DFT results

At the r2SCAN meta-GGA level, cadmium sulphide (CdS) (P63mc) shows a calculated band gap of 1.54 eV. As measured, CdS (sphalerite, F-43m) has a band gap of 2.42 eV (298 K).
According to r2SCAN meta-GGA, FeSi-type manganese monosilicide has a calculated band gap of 0.00 eV. As measured, it has a band gap of 0 eV (a metal, no gap).
According to HSE06 hybrid DFT, InScS2 (R-3m) has a calculated band gap of 0.85 eV.
According to r2SCAN+rVV10, PdCoFe10 (C2/m) (uniaxial strain ∥ [010]: -2%) has a calculated band gap of 0.00 eV.
According to DFT-LDA, In2AgP (Cmcm) has a calculated band gap of 0.00 eV.
At the DFT-LDA level, Ti7HfO16 (P1) shows a calculated band gap of 2.29 eV.
According to r2SCANh, antimony(III) oxide (Sb2O3) (P21/m) has a calculated band gap of 3.87 eV. As measured, Sb2O3 (phase not stated) has a band gap of 4.2 eV.
At the PBEsol+DMFT level, nickel(III) sulfide (Ni2S3) (R-3) shows a calculated band gap of 0.00 eV.
According to HSE12s, AsS2 (C2/m) has a calculated band gap of 1.42 eV.
At the HSEsol level, Zr5Al4 (P63/mcm) shows a calculated band gap of 0.00 eV.
At the DFT (PBEsol) level, Rh4LaCaGe4 (P4/mmm) shows a calculated band gap of 0.00 eV.
According to r2SCAN meta-GGA, NaAuH2S2 (Pm) has a calculated band gap of 1.45 eV.
At the r2SCAN meta-GGA level, Mn2Fe2Co3 (R3m) shows a calculated band gap of 0.00 eV.
According to SCAN, GaTa2Si (P63/mmc) has a calculated band gap of 0.00 eV.
At the HSE06 hybrid DFT level, Ti2In2O7 (C2/m) (+1% (001) biaxial strain) shows a calculated band gap of 4.80 eV.
At the HSE06 hybrid DFT level, Mo2TiHfN2 (Pm) (strained +4.5% in shear between [001] and [010]) shows a calculated band gap of 0.00 eV.
According to DD-r2SCANH, CsHBr2 (I4/mcm) (strained +1.5% in shear between [110] and [001]) has a calculated band gap of 7.34 eV.
At the MS-PBEl level, cesium hexabromotellurate (Cs2TeBr6) (Fm-3m) (fixed Cs2TeI6 cell) shows a calculated band gap of 2.70 eV.
At the SCAN level, Zr3Se5Te (R3) (-4.5% (0001) biaxial strain) shows a calculated band gap of 0.00 eV.
At the HSE06 hybrid DFT level, ilmenite-type ZnTiO3 (R-3) (+1% uniaxial strain along [0001]) shows a calculated band gap of 4.82 eV. In the lab, unstrained ZnTiO3 (R-3) shows a band gap of 3.06 eV.
At the GLLB-SC level, tungsten thiotetrabromide (WSBr4) (P-1) (pressure: 1 GPa) shows a calculated band gap of 2.22 eV.
At the HSE06 hybrid DFT level, Co2Cd2RbKCl12 (C2) shows a calculated band gap of 3.50 eV.
At the HSE06 hybrid DFT level, HfSTe (P21/m) shows a calculated band gap of 0.29 eV.
At the r2SCAN meta-GGA level, CrWZrC (P-6m2) shows a calculated band gap of 0.00 eV.
According to PBE0-1/3, Mg2Zn5STe6 (Cm) (on the lattice of Mg2Cd5STe6) has a calculated band gap of 2.79 eV.
At the HSE06 hybrid DFT level, Hg3ZnSTe3 (Pmm2) shows a calculated band gap of 0.15 eV.
At the HISS+SOC level, SrCuSi (P63/mmc) shows a calculated band gap of 0.00 eV.
At the SCAN+rVV10 level, Co7Mn (P-6m2) shows a calculated band gap of 0.00 eV.
According to HSE06 hybrid DFT, NiSiS2Se (C2/m) has a calculated band gap of 2.25 eV.
At the HSE06+D3 level, InSH (Pm) (uniaxial strain ∥ [001]: +2%) shows a calculated band gap of 2.48 eV.
At the DD-r2SCANH level, C14H16N2O6 (P-1) (pressure: 2 GPa) shows a calculated band gap of 3.17 eV.
According to HSE06 hybrid DFT, Pd7Pt3Fe2 (C2/m) (strained +1.8% in shear between [010] and [100]) has a calculated band gap of 0.00 eV.